DFT results

Formula  Symmetry  System  Theory  Remark  Result
m-ZrO₂  -  substitutional chlorine impurity at the oxygen site next to a substitutional yttrium impurity at the zirconium site (ClO–YZr), charge +1, spin 1/2, on the O site with 3 Zr at a mean 2.09 Å, about C1 symmetry, nucleus: Zr with 6 O at 2.02 to 2.30 Å and 1 Cl at 2.47 Å, 2.3 Å from the atom with the most spin  HSE06  this charge is never the stable one  quadrupole coupling eQVzz/h of ⁹¹Zr 52.7 MHz; field-gradient asymmetry η 0.80; net spin on the atom (in its Voronoi cell) -0.008 electrons; net s spin on the atom (in its PAW sphere) -0.001 electrons; net d spin on the atom (in its PAW sphere) -0.005 electrons
HfZrO4  Pc  W on Hf's site next to Y on Hf's site, polar orthorhombic phase, Hf and Zr in alternate (001) planes, charge 0, spin 1/2, about C1 symmetry, nucleus: Zr with 7 O at 2.03 to 2.27 Å, 3.49 Å from the atom with the most spin  DD-PBE0 on HSE06 geometries  not checked against measurements  quadrupole coupling eQVzz/h of ⁹¹Zr 23.3 MHz